Simulation summary

hexagonal silicon [P63/mmc, No. 194], Bi on Si's site at the I3 (T2) stacking fault on (0001), defect charge +1, its bulk site taken as zero by PBEsol on rescaled r2SCAN geometries (VASP) (remark: not checked against measurements) -> relative energy of the site with local hexagonal stacking at a distance of 1.2 Å from the middle of the fault -0.015 eV, segregation energy in a cubic-stacked layer 2.0 Å from the fault centre 0.053 eV